First-principles data

SiTe3 (Pnma) by r2SCAN+rVV10 → N(EF) 0.069 per eV per atom
Co₂Ba₂P₂N (C2/m) by DFT (r2SCAN) → N(EF) 0.20 per eV per atom
Sc2AgSn4 (I4/mmm) by DFT (r2SCAN) → N(EF) 0.44 per eV per atom
La3Ge5 (Fdd2) by DFT (r2SCAN) → N(EF) 0.50 per eV per atom
Ca2Ag3Zn5 (P-4m2) by DFT (r2SCAN) → N(EF) 0.40 per eV per atom
RhFeBaAs₂ (I-4m2) by DFT (r2SCAN) → N(EF) 0.72 per eV per atom
Co₆Hf₃P₅ (Pmmn) by DFT (r2SCAN) → N(EF) 0.46 per eV per atom
Ga₂Au₃Ca₃ (Cmcm) by DFT (r2SCAN) → N(EF) 0.50 per eV per atom
Al₂Pt₂PdLa (P-3m1) by DFT (r2SCAN) → N(EF) 0.45 per eV per atom
Pd₃IrNi₄ (I4/mmm) by DFT (r2SCAN) → N(EF) 0.92 per eV per atom
SbTe₂ (P-3m1) by r2SCAN+rVV10 → N(EF) 0.68 per eV per atom
Au₄Sn₂GeBi (I4/mmm) by DFT (r2SCAN) → N(EF) 0.44 per eV per atom
Cu₉Mg₂Sr (P6₃/mmc) by DFT (r2SCAN) → N(EF) 0.36 per eV per atom
Al₉Co₂Sr (I4₁/amd) by DFT (r2SCAN) → N(EF) 0.45 per eV per atom
In₉Rh₂Ba (P6/mmm) by DFT (r2SCAN) → N(EF) 0.17 per eV per atom
TlAu₃Na₂As₂ (R-3m) by DFT (r2SCAN) → N(EF) 0.031 per eV per atom
Al₃Y₂Ge (Pmm2) by DFT (r2SCAN) → N(EF) 0.35 per eV per atom
RhNiFe₄ (C2/m) by DFT (r2SCAN) → N(EF) 0.80 per eV per atom
AlCuBa (P4/nmm) by r2SCAN+rVV10 → N(EF) 0.59 per eV per atom
Sc2Pt2Au (P4/mbm) by DFT (r2SCAN) → N(EF) 0.66 per eV per atom
Ni₂CaSr₃ (C2/m) by r2SCAN+rVV10 → N(EF) 0.54 per eV per atom
CaY3S4 (Pmmm) by DFT (r2SCAN) → N(EF) 0.35 per eV per atom
NiCoAs (P4/nmm) by DFT (r2SCAN) → N(EF) 0.27 per eV per atom
UIrB3 (P63/mmc) by DFT (r2SCAN) → N(EF) 0.54 per eV per atom